Simulation summary

1. hexagonal gallium mononitride, Mg incorporated on the Ga sublattice adjacent to P incorporated on the N sublattice (MgGa–PN), charge 0, spin 1/2, about C3v symmetry, nucleus: Ga with 4 N at 1.93 to 1.98 Å, 4.92 Å from the atom with the most spin, mean of 3 alike: PBEsol on HSE06 geometries quadrupole coupling eQVzz/h of ⁶⁹Ga 8.63 MHz, net spin on the atom (in its Voronoi cell) 0.005 electrons